Calculated properties

Task: estimate the HSE06 at r²SCAN's lattice result for Hf_Si–Mg_Si in beta-Si₃N₄ (P6₃/m) (charge -1, C1 but nearly Cs symmetry, local vibrational mode: the highest of 2, mostly of atoms other than the defect's Mg).
Answer: harmonic wavenumber 1228 cm-1